Simulation summary

B2 adspecies on the Si termination of TaSi2(10-12); rev-vdW-DF2; net Bader charge on the adsorbate -1.99 e; work function change on adsorption (one adsorbate per 1.53 nm²) 0.01 eV; highest harmonic wavenumber of the adsorbate 1109 cm-1
AlCl3 on aminated m-HfO2(001) with 3.8 nm⁻² of bridging NH2 and 3.8 nm⁻² of bridging OH, molecular adsorbate, areal density 0.95 nm⁻²; r2SCAN+rVV10 (remark: the surface is metastable, as it has a lower form); net Bader charge on the adsorbate 0.04 e; vacuum level shift on adsorption 1.34 eV
AlEt3 adsorbed on α-cristobalite SiO2(101) with 4.9 single silanols per nm², molecular adsorbate, areal density 0.61 nm⁻²; r2SCAN+rVV10; net Bader charge on the adsorbate 0.05 e; vacuum level shift on adsorption 0.22 eV
acetic acid adsorbed on a free monolayer of WSe2, molecular adsorbate, areal density 0.66 nm⁻²; r2SCAN+rVV10; net Bader charge on the adsorbate -0.02 e; vacuum level shift on adsorption -0.11 eV
NO adsorbed on a silicon-terminated CoSi2(111) slab precovered with 2.7 oxygen atoms per nm², slab area 1.12 × 10⁻¹⁴ cm² per cell; rev-vdW-DF2 (remark: the surface itself rearranges); net Bader charge on the adsorbate -2.06 e; work function change on adsorption 0.12 eV; highest harmonic wavenumber of the adsorbate 797 cm-1
atomic H adsorbed on Cu(111); rev-vdW-DF2; net Bader charge on the adsorbate -0.27 e; work function change on adsorption (one adsorbate per 0.9 nm²) -0.01 eV; highest harmonic wavenumber of the adsorbate 1028 cm-1
CH2OH adsorbed on O-precovered Ru(0001) with 3.9 O atoms per nm², slab area 1.02 × 10⁻¹⁴ cm² per cell; rev-vdW-DF2; net Bader charge on the adsorbate -0.13 e; work function change on adsorption -0.54 eV; highest harmonic wavenumber of the adsorbate 3552 cm-1
H2 adsorbed on C-precovered Ir(111) with 3.9 C atoms per nm², slab area 1.03 × 10⁻¹⁴ cm² per cell; rev-vdW-DF2 (remark: an adsorbed state may be short-lived; only a state on top of the layer, and a chemisorbed one may have been missed); net Bader charge on the adsorbate -0.01 e; work function change on adsorption 0.00 eV; highest harmonic wavenumber of the adsorbate 4288 cm-1
NMe3 adsorbed on bare θ-TaN(0001), ending in Ta, molecular adsorbate, areal density 1.12 nm⁻²; r2SCAN+rVV10 (remark: the surface is metastable, as it has a lower form); net Bader charge on the adsorbate -0.07 e; work function change on adsorption -1.40 eV
CH3CH adspecies on the Al termination of RuAl(100); rev-vdW-DF2; net Bader charge on the adsorbate -1.38 e; work function change on adsorption (one adsorbate per 1.07 nm²) 0.38 eV; highest harmonic wavenumber of the adsorbate 2928 cm-1
BHF(ads) on Rh(111); rev-vdW-DF2 (remark: some starts fell apart, so it may be short-lived); net Bader charge on the adsorbate 0.14 e; work function change on adsorption (one adsorbate per 1.01 nm²) 0.08 eV; highest harmonic wavenumber of the adsorbate 2446 cm-1
SiMe3Cl adsorbed on GaN(0001), with OH on three in four of the top Ga atoms and H2O on the rest, molecular adsorbate, areal density 0.95 nm⁻²; r2SCAN+rVV10 (remark: the slab has an unscreened polarization field; the surface is metastable, as it has a lower form; at best metastable, as a reacted form is lower in r2SCAN+rVV10); net Bader charge on the adsorbate 0.02 e; vacuum level shift on adsorption -0.41 eV
EtI adsorbed on Mo(110), with half a layer of O in threefold hollows (2×1), molecular adsorbate, areal density 0.89 nm⁻²; r2SCAN+rVV10; net Bader charge on the adsorbate 0.16 e; work function change on adsorption -1.05 eV
BuSH adsorbed on bare anatase TiO2(101), molecular adsorbate, areal density 0.86 nm⁻²; r2SCAN+rVV10; net Bader charge on the adsorbate 0.12 e; vacuum level shift on adsorption -0.68 eV
CH3CH(CH3)NCCH3 adsorbed on the Al-terminated θ-CuAl2(001) surface; rev-vdW-DF2; net Bader charge on the adsorbate -1.73 e; work function change on adsorption (one adsorbate per 1.46 nm²) -0.31 eV; highest harmonic wavenumber of the adsorbate 3010 cm-1
acetylacetone (enol) adsorbed on bare bixbyite Y2O3(111), coverage 0.52 per nm², intact; r2SCAN+rVV10 (remark: at best metastable, as a reacted form is lower in r2SCAN+rVV10); net Bader charge on the adsorbate -0.28 e; vacuum level shift on adsorption -0.08 eV
Cl adatom on AlN(0001) with 3/4 of the top-layer Al atoms capped by NH2 and 1/4 by NH3, adsorbate density 1.00 nm^-2; r2SCAN+rVV10 (remark: the slab has an unscreened polarization field); net Bader charge on the adsorbate -0.50 e; vacuum level shift on adsorption 1.28 eV; magnitude of the adsorbate's Hirshfeld spin moment 0.42 μB
BuOH adsorbed on bare Co(0001), molecular adsorbate, areal density 1.19 nm⁻²; r2SCAN+rVV10; net Bader charge on the adsorbate -0.03 e; work function change on adsorption -1.25 eV; magnitude of the adsorbate's Hirshfeld spin moment 0.05 μB
CF3CH2OH on hydroxylated α-Al2O3(0001) with 15.3 bridging OH per nm², molecular adsorbate, areal density 0.73 nm⁻²; r2SCAN+rVV10; net Bader charge on the adsorbate -0.06 e; vacuum level shift on adsorption 0.49 eV
iPrOH adsorbed on amorphous InGaZnO4 with 6.9 OH per nm², molecular adsorbate, areal density 0.86 nm⁻²; r2SCAN+rVV10 (remark: one small patch, and a learned potential made the glass; the surface is metastable, as it has a lower form); net Bader charge on the adsorbate 0.02 e; vacuum level shift on adsorption -0.43 eV
SiH2Cl2 adsorbed on TiN(111), with a full layer of NH in the places of the next N, coverage 1.08 per nm², intact; r2SCAN+rVV10 (remark: an idealized termination); net Bader charge on the adsorbate 0.00 e; work function change on adsorption -0.04 eV
CCC adsorbed at the (011) face of IrSi with Si termination (axis convention b < a < c); rev-vdW-DF2; net Bader charge on the adsorbate -1.76 e; work function change on adsorption (one adsorbate per 1.57 nm²) 0.10 eV; highest harmonic wavenumber of the adsorbate 1619 cm-1
benzotriazole adsorbed on amorphous Si3N4 with 4.3 NH2 and 4.3 NH per nm², molecular adsorbate, areal density 0.86 nm⁻²; r2SCAN+rVV10 (remark: one small patch, and a learned potential made the glass; the surface is metastable, as it has a lower form); net Bader charge on the adsorbate -0.06 e; vacuum level shift on adsorption 0.44 eV
BBB adsorbed at the Ni-terminated (100) face of δ-Ni2Si, with axes b < a < c; rev-vdW-DF2; net Bader charge on the adsorbate -0.83 e; work function change on adsorption (one adsorbate per 1.05 nm²) 0.12 eV; highest harmonic wavenumber of the adsorbate 1134 cm-1
cyclic fragment cyclo[C(CH3)(Si)CHCHCHCH] on the Si-terminated PtSi(011) slab (cell axes b < a < c); rev-vdW-DF2; net Bader charge on the adsorbate -0.56 e; work function change on adsorption (one adsorbate per 1.58 nm²) -0.56 eV; highest harmonic wavenumber of the adsorbate 3107 cm-1
C2H5* on mixed Ru/Si-terminated RuSi(110) (CsCl structure); rev-vdW-DF2; net Bader charge on the adsorbate -0.60 e; work function change on adsorption (one adsorbate per 0.97 nm²) -0.26 eV; highest harmonic wavenumber of the adsorbate 2984 cm-1
1,3-dimethylimidazol-2-ylidene adsorbed on Si(100)-(2×1), with one Cl on each dimer atom, molecular adsorbate, areal density 0.85 nm⁻²; r2SCAN+rVV10 (remark: a bond of the surface opens); net Bader charge on the adsorbate 0.02 e; vacuum level shift on adsorption -1.54 eV
SiH3CH3 adsorbed on Si-terminated tetragonal MoSi2(112) precovered with 14.5 F per nm², 1.24 nm² cell; rev-vdW-DF2 (remark: the surface itself rearranges; the layer has a lower arrangement that the search missed; may include a further rebuilding of the surface); net Bader charge on the adsorbate 0.03 e; work function change on adsorption 0.04 eV; highest harmonic wavenumber of the adsorbate 3026 cm-1
CHNH2 adsorbed on Al-terminated Al3Ti(110); rev-vdW-DF2; net Bader charge on the adsorbate -1.41 e; work function change on adsorption (one adsorbate per 1.4 nm²) -0.44 eV; highest harmonic wavenumber of the adsorbate 3345 cm-1
SiMe2(NMe2)2 adsorbed on bare β-Ga2O3(010), molecular adsorbate, areal density 0.73 nm⁻²; r2SCAN+rVV10 (remark: the surface is metastable, as it has a lower form; at best metastable, as a reacted form is lower in r2SCAN+rVV10); net Bader charge on the adsorbate 0.29 e; vacuum level shift on adsorption -1.77 eV
Rh(PF3)2 on Al/Rh-terminated RhAl(110); rev-vdW-DF2; net Bader charge on the adsorbate -0.95 e; work function change on adsorption (one adsorbate per 1.01 nm²) 0.46 eV; highest harmonic wavenumber of the adsorbate 842 cm-1
RhCp adsorbed on Si-terminated MnP-type RhSi(011) (axes b < a < c); rev-vdW-DF2; net Bader charge on the adsorbate -0.23 e; work function change on adsorption (one adsorbate per 1.58 nm²) -0.52 eV; highest harmonic wavenumber of the adsorbate 3160 cm-1